Computed values

Compound, Symmetry, System, Functional, Remark, ω_max(Γ) [cm^-1]
orthorhombic RuIrNi₂Al₄, Pmm2, -, PET-OMat-S (machine-learned potential), without LO-TO splitting, 372
tetragonal Sc₂MnAgC, P4/mmm, -, LDA, not the ground state; doubtful; without LO-TO splitting, 787
triclinic C₁₇Fe₅PtO₁₆, P-1, -, PET-OMat-S+D3(BJ) (machine-learned potential), without LO-TO splitting, 2093
hexagonal UHg₂, P6/mmm, "+3.6% biaxial strain in the (0001) plane, other dimensions held", MACE-MPA-0 (machine-learned potential), without LO-TO splitting, 95
tetragonal Zr₂CuAu₃, P4mm, -, MACE-MPA-0 (machine-learned potential), without LO-TO splitting, 194
monoclinic In₂Ti₂O₇, C2/m, -, vdW-DF, without LO-TO splitting, 831
NiAg8In5, Amm2, -, MACE-MPA-0 (machine-learned potential), without LO-TO splitting, 158
Ti3TaCo4Al4, Pmm2, -, PET-OMat-S (machine-learned potential), without LO-TO splitting, 405
CeCu2BiO2Se2, P4mm, -, MACE-MPA-0 (machine-learned potential), without LO-TO splitting, 356
orthorhombic NiAl₃, Pmmm, +1.6% biaxial strain in the (001) plane, vdW-DF, without LO-TO splitting, 376
rhombohedral CsIF₆, R-3m, -, SevenNet-0 (machine-learned potential), without LO-TO splitting, 571
tetragonal Pb₄CdS₃Se₂, I4mm, -, PET-OMat-S (machine-learned potential), without LO-TO splitting, 200
cubic TiFe₄Ir, F-43m, -, PBEsol, without LO-TO splitting, 418
trigonal Na₂LiRhH₆, P-3m1, -, LDA, without LO-TO splitting, 1910
tetragonal IrCo₃Ag₃Cu, P-4m2, -, PET-OMat-S (machine-learned potential), without LO-TO splitting, 228
MnCoLi2, P4/mmm, -, PBEsol, without LO-TO splitting, 512
orthorhombic C₁₃H₉NSe, P2₁2₁2₁, at 1 GPa, HSE06+D3(BJ), without LO-TO splitting, 3252
tetragonal ScIrCoB₂, I-4m2, -, HSE06, without LO-TO splitting, 614
V3Cr3Ge2, R32, -, PET-OMat-S (machine-learned potential), without LO-TO splitting, 302
tetragonal Mn₄Co₃Ni, P4/mmm, -, r2SCAN, without LO-TO splitting, 315
L12 TiPd₃, -, -2.4% biaxial strain in the (111) plane, r2SCAN, without LO-TO splitting, 251
hexagonal Cu₄AlGaO₇, P6₃/mmc, -, SevenNet-0 (machine-learned potential), without LO-TO splitting, 671
orthorhombic Rb₂UO₄, Cmmm, -, r2SCAN, without LO-TO splitting, 692
hexagonal TaRuGe, P-6m2, -, PET-OMAD-S (machine-learned potential), without LO-TO splitting, 270
rhombohedral InB₂Al₄N₇, R3m, -, PET-MAD-S 1.6 (machine-learned potential), without LO-TO splitting, 1174
Fe3Co4Pt3, P3m1, -, MACE-MPA-0 (machine-learned potential), without LO-TO splitting, 253
trigonal Pb₂CdBeTe₄, P3m1, -, PBEsol, without LO-TO splitting, 396
rhombohedral HfNF, R-3m, -, PBEsol, without LO-TO splitting, 619
orthorhombic C₄H₆I₂N₂Zn, Cmcm, at 0.5 GPa, r2SCAN+D3(BJ), without LO-TO splitting, 3152
orthorhombic BaSr₂Cu₄, Immm, -, PBEsol, without LO-TO splitting, 163
In5C3N, P63mc, -, PET-MAD-S 1.6+D3(BJ) (machine-learned potential), without LO-TO splitting, 610
Zr2CoIn8, P4/mmm, -, PBEsol, without LO-TO splitting, 212